DFT results

At the PBEsol+SOC level, fluorite-type SmH2 shows a density of states within about 0.2 eV of the Fermi energy of 2.577 states/eV per atom, a highest spin magnetic moment among all atomic sites of 5.381 μ_B and a largest absolute orbital contribution to an atom's magnetic moment of 1.745 μ_B.
According to DFT (r2SCAN), the NiCo2Nb(0001) surface in R-3m (6.2 Å film) has a density of states within about 0.2 eV of the Fermi energy of 0.815 states/eV per atom, a spin polarization near the Fermi level of -35.16 % and a highest spin magnetic moment among all atomic sites of 1.354 μ_B.
According to r2SCAN+SOC, the La2AsTe(110) surface in P4/mmm (9.4 Å film) (remark: doubtful) has a density of states within about 0.2 eV of the Fermi energy of 0.325 states/eV per atom.
At the r2SCAN+SOC level, Y2LaMg2 in Cmcm shows a density of states within about 0.2 eV of the Fermi energy of 1.165 states/eV per atom.
At the hybrid DFT (HSE06) level, the Au3PdHf2(110) surface in P4mm (7.4 Å film) shows a density of states within about 0.2 eV of the Fermi energy of 0.431 states/eV per atom.
According to DFT (r2SCAN), ScMg5Ca4 in P4/mmm has a density of states within about 0.2 eV of the Fermi energy of 0.872 states/eV per atom.
At the WC level, a (001) film of Pd2Au4In3 (about 8 Å thick (on the ordered crystal's own axes), with Ga for the outermost In) shows a density of states within about 0.2 eV of the Fermi energy of 0.315 states/eV per atom.
At the DFT (PBEsol) level, the PdCo3Fe4(110) surface in I41/amd (10.2 Å film) shows a density of states within about 0.2 eV of the Fermi energy of 0.818 states/eV per atom, a spin polarization near the Fermi level of -64.35 % and a highest spin magnetic moment among all atomic sites of 3.016 μ_B.
According to DFT (PBEsol), the Zn4VTi(110) surface in P4/mmm (9.6 Å film) (remark: doubtful) has a density of states within about 0.2 eV of the Fermi energy of 0.610 states/eV per atom, a spin polarization near the Fermi level of -4.38 % and a highest spin magnetic moment among all atomic sites of 1.310 μ_B.
According to DFT (PBEsol), Ga2ZnPdLa in I-4m2 has a density of states within about 0.2 eV of the Fermi energy of 0.686 states/eV per atom.
At the PBEsol+SOC level, CsVSe2 in C2/c shows a density of states within about 0.2 eV of the Fermi energy of 0.634 states/eV per atom, a highest spin magnetic moment among all atomic sites of 0.674 μ_B and a largest absolute orbital contribution to an atom's magnetic moment of 0.004 μ_B.
According to hybrid DFT (HSE06), the AlTaB(001) surface in Cmcm (7.7 Å film) has a density of states within about 0.2 eV of the Fermi energy of 0.247 states/eV per atom.
According to hybrid DFT (HSE06), the (010) surface of Ti3MoC4 in C2/m (6.1 Å film) has a density of states within about 0.2 eV of the Fermi energy of 0.334 states/eV per atom.
At the DFT-LDA level, the Cr2MoW3(110) surface in P4/mmm (8.6 Å film) shows a density of states within about 0.2 eV of the Fermi energy of 0.936 states/eV per atom.
At the DFT (r2SCAN) level, the NiHf2P(010) surface in P21/m (7.1 Å film) shows a density of states within about 0.2 eV of the Fermi energy of 0.765 states/eV per atom.
At the DFT (r2SCAN) level, La2NBi in P4/nmm shows a density of states within about 0.2 eV of the Fermi energy of 0.085 states/eV per atom.
At the DFT (r2SCAN) level, a thin film exposing the (010) face of WSi2C3 (about 14 Å thick (on the ordered crystal's own axes), with Sn for the outermost C) shows a density of states within about 0.2 eV of the Fermi energy of 0.311 states/eV per atom.
According to hybrid DFT (HSE06), NiCo3Mn4 in I4/mmm has a density of states within about 0.2 eV of the Fermi energy of 0.605 states/eV per atom, a spin polarization near the Fermi level of -70.98 % and a highest spin magnetic moment among all atomic sites of 3.632 μ_B.
At the WC level, the PtNb4(100) surface in Fmmm (6.9 Å film) shows a density of states within about 0.2 eV of the Fermi energy of 1.409 states/eV per atom.
According to hybrid DFT (HSE06), the CoRhCaP2(100) surface in I-4m2 (5.8 Å film) has a density of states within about 0.2 eV of the Fermi energy of 0.176 states/eV per atom and a highest spin magnetic moment among all atomic sites of 1.290 μ_B.
At the hybrid DFT (HSE06) level, the Ag3Au4La2(001) surface in Fmmm (7.2 Å film) (remark: doubtful) shows a density of states within about 0.2 eV of the Fermi energy of 0.389 states/eV per atom.
According to BEEF-vdW, the (001) surface of TaSi in P213 (10.0 Å film) has a density of states within about 0.2 eV of the Fermi energy of 0.448 states/eV per atom.
According to hybrid DFT (HSE06), the Ni6SbTe2(100) surface in I4mm (3.8 Å film) has a density of states within about 0.2 eV of the Fermi energy of 0.584 states/eV per atom.
According to DFT-LDA, the AgPdSrBa(110) surface in F-43m (8.1 Å film) has a density of states within about 0.2 eV of the Fermi energy of 0.638 states/eV per atom.